Computed values

With RPBE, we obtain for PbBaOS (space group R3m) (-2% uniaxial strain along [0001]) a volume of 26 Å3/atom.
With GGA-PBEsol, we obtain for FeLa2CaO6 (space group R-3) a largest local spin magnetic moment μ_spin of 1.718 μ_B.
With optB88-vdW, we obtain for HfTeSe (space group P-3m1) (+0.75% shear strain between [1-100] and [11-20]) a density of states within about 0.4 eV of the Fermi energy of 0.172 states/eV per atom, an energy relative to the unstrained structure of 0.205 meV per atom and a shear stress σ_s of 0.285 GPa.
Calculations on NbCuO3 (space group Cmcm) with GGA-PBEsol yield a ρ of 6.269 g cm⁻³, an average nearest-neighbour interatomic distance of 2.016 Å, a unit-cell parameter a of 7.437 Å, a b-axis lattice constant of 7.616 Å, a c of 7.648 Å and an average distance from the Cu site to the atoms in its nearest-neighbour shell of 2.453 Å.